DFT results

Compound & Space group & System & Theory & Remark & Result & experimental value \\
\hline
Ga₄InAs₃Sb₂ & R3m & - & DFT-r2SCAN & - & atomic volume 26.3 Å³ per atom & - \\
SnHf₂GeO₈ & Cmm2 & - & mBJ & - & calculated min. direct gap 4.355 eV & - \\
PtBaCs₂O₄ & I-4m2 & - & MACE-MPA-0 (machine-learned potential) & - & enthalpy of formation -1.47 eV atom⁻¹ & - \\
GaAuSSe & P6₃mc & - & sX-LDA & - & calculated band gap 0.00 eV & - \\
HfLaBa₂O₆ & C2/m & - & HSEsol & doubtful: a missing or small moment may come from starting with too little spin, or none & calculated band gap 0.00 eV & - \\
lithium azide & C2/m & - & rMS-RPBEl & - & atomic volume 12.0 Å³ per atom & - \\
AlZnMoTi & Pmmm & - & DFT-PBEsol & - & room-temperature resistivity 19.1 μΩ cm & - \\
Cs₃SO₄F & P-43m & - & PBEsol+D4 & - & VRH shear modulus G 12.33 GPa; E_Hill 32.33 GPa; stiffness matrix element C11 44.71 GPa; stiffness matrix element C12 20.33 GPa; stiffness matrix element C44 12.43 GPa & - \\
Co₂FeSb & I4/mmm & -0.5% biaxial strain in the (001) plane & DFT-PBEsol & - & magnetic moment 1.13 μB per atom & - \\
Al₄TaY & F-43m & - & DFT-r2SCAN & - & enthalpy of formation -0.36 eV atom⁻¹ & - \\
cesium tantalate & R-3 & - & DFT-PBEsol & - & enthalpy of formation -2.66 eV atom⁻¹ & - \\
antifluorite sodium selenide & - & - & r2SCAN+D3(BJ) & doubtful: it includes the strain energy of another functional's geometry & enthalpy of formation -1.28 eV atom⁻¹ & formation enthalpy = -343 kJ/mol (cubic, 298 K) \\